## HfSiO4 (space group I41/amd, no. 141), Si(Hf)-N(O), charge 0, spin 1/2, about Cs symmetry
DD-PBE0 on HSE06 geometries results
net spin on all the Hf atoms: -0.01 electrons
net spin on all the N atoms: 0.90 electrons
net spin on all the O atoms: 0.11 electrons
net spin on all the Si atoms: 0.00 electrons